Simulation summary

## calcium orthostannate [Pbam]
r²SCAN+rVV10 results
density: 4.84 g/cm³
energy above competing phases: -24 meV/atom
cohesive energy: 5.56 eV/atom